First-principles data

Hf5NbPd4Al6 [Amm2, no. 38]
functional: HSE
calculated E_gap: 0.00 eV

MnSeF [P3m1]
functional: LDA+U
calculated E_gap: 0.00 eV

(110) ZnHfN2 surface [I-42d, no. 122], slab thickness = 8.3 Å
functional: EV93
calculated E_gap: 1.00 eV

Zn2GaPN4 [Pmn21]
functional: HSE
calculated E_gap: 3.64 eV

(110) TaNbW2 surface [Fm-3m, no. 225], slab thickness = 6.8 Å
functional: MS1
calculated E_gap: 0.00 eV

PbSnTe2 [Amm2, no. 38], freestanding sheet, 1L
functional: HSE06@PBE
calculated E_gap: 1.20 eV

(110) Sr2Zn3 surface [Cmce, no. 64], slab thickness = 5.0 Å
functional: GGA-PBEsol
calculated E_gap: 0.00 eV

anti-Ruddlesden-Popper Sr4Sb2O [I4/mmm, no. 139]
functional: M06-SX
calculated E_gap: 1.59 eV

Cs2GeBrCl4I [I4mm]
functional: r²SCAN
calculated E_gap: 1.37 eV

(100) PbO surface [P2_12_12_1, no. 19], slab thickness = 7.9 Å
functional: HSE
calculated E_gap: 2.58 eV
experimental value: bulk PbO (tetragonal, P4/nmm): band gap = 1.9 eV (indirect)

CaScMg4Cu4 [P-1, no. 2]
functional: HSE12s
calculated E_gap: 0.00 eV

(001) Ta6Cr5Mn surface [Immm, no. 71], slab thickness = 19.4 Å
functional: HISS
calculated E_gap: 0.00 eV